{"compound": "reaction Pd(CO)(g) + e⁻ → Pd⁺(g) + CO(g) + 2e⁻", "method": "ωB97M-V//ωB97X-D3(BJ)", "remark": "not checked against measurements", "thermochemical threshold at 0 K [eV]": 9.80}
{"compound": "gas-phase dissociative ionization e⁻ + GaH(OMe)2 → GaH(OMe)⁺ + OCH3 + 2 e⁻", "method": "r²SCAN-D4//ωB97X-D3(BJ)", "remark": "not checked against measurements", "thermochemical threshold at 0 K [eV]": 10.82}
{"compound": "Br⁺ fragment ion production via e⁻ + AlF2Br → AlF2 + Br⁺ + 2e⁻ in the gas phase", "method": "CCSD(T)//ωB97X-D3(BJ)", "remark": "not checked against measurements", "thermochemical threshold at 0 K [eV]": 15.95}
{"compound": "gas-phase ion-pair production with cation rearrangement (e⁻ + SnHCl2 → SnHCl⁺ + Cl⁻ + e⁻)", "method": "r²SCAN-D4//ωB97X-D3(BJ)", "remark": "not checked against measurements", "thermochemical threshold at 0 K [eV]": 7.68}
{"compound": "gas-phase EI fragmentation SnH2Cl + e⁻ → [SnH2]⁺ (ion–neutral complex) + Cl + 2e⁻", "method": "ωB97M-V//ωB97X-D3(BJ)", "remark": "not checked against measurements", "thermochemical threshold at 0 K [eV]": 10.57}
{"compound": "gas-phase ion-pair dissociation e⁻ + BHFCl → BFCl⁺ + H⁻ + e⁻", "method": "r²SCAN-D4//ωB97X-D3(BJ)", "remark": "not checked against measurements", "thermochemical threshold at 0 K [eV]": 11.63}
{"compound": "the gas-phase dissociative electron attachment e⁻ + iPr-fmd → (CH3)2CHNCH⁻ + NiPr", "system": "parent molecule: the neutral radical of the N,N'-diisopropylformamidinato ligand", "method": "B2GP-PLYP-D3(BJ)//ωB97X-D3(BJ)", "remark": "not checked against measurements", "thermochemical threshold at 0 K [eV]": 2.97}
{"compound": "electron-attachment-induced cleavage of vapor-phase MoCl2I into neutral MoCl2 and the atomic iodine anion", "method": "B2GP-PLYP-D3(BJ)//ωB97X-D3(BJ)", "remark": "not checked against measurements", "thermochemical threshold at 0 K [eV]": -0.14}
{"compound": "gas-phase GaH⁺ production via e⁻ + GaH(NH2) → GaH⁺ + NH2 + 2e⁻", "method": "ωB97M-V//ωB97X-D3(BJ)", "remark": "not checked against measurements", "thermochemical threshold at 0 K [eV]": 10.56}
{"compound": "gas-phase dissociative electron attachment e⁻ + Si(NMe2) → Si + NMe2⁻", "method": "CCSD(T)//ωB97X-D3(BJ)", "remark": "not checked against measurements", "thermochemical threshold at 0 K [eV]": 3.43}
{"compound": "gas-phase dissociative ionization e⁻ + SnF4(thf) → SnF3(thf)⁺ + F + 2 e⁻", "system": "thf: tetrahydrofuran", "method": "ωB97M-V//ωB97X-D3(BJ)", "remark": "not checked against measurements", "thermochemical threshold at 0 K [eV]": 12.19}
{"compound": "the gas-phase dissociative ionization e⁻ + GeCl(OMe) → Ge(OMe)⁺ + Cl + 2 e⁻", "method": "B2GP-PLYP-D3(BJ)//ωB97X-D3(BJ)", "remark": "not checked against measurements", "thermochemical threshold at 0 K [eV]": 10.68}